PBE predicts that Y3AgS3TeSe (space group P-6) (remark: doubtful: it includes the strain energy of another functional's geometry) has a formation enthalpy of -1.23 eV/atom.

r²SCAN+rVV10 predicts that an isolated sheet of MgCl2 (magnesium chloride) has an electron affinity of 1.61 eV.

r2SCAN gives Ge2ZrSnO6 (space group I4mm) (at 6 GPa) a lattice parameter a of 5.633 Å, a c-axis lattice parameter of 8.238 Å, a mass per unit volume of 5.733 g/cm^3, a mean nearest-neighbor separation of 2.035 Å and a mean distance between the zirconium site and the 6 closest atoms of 2.064 Å.

PBE gives ScNbO4 (scandium niobate) (space group I-4m2) (remark: doubtful: it includes the strain energy of another functional's geometry) a formation enthalpy of -3.08 eV/atom.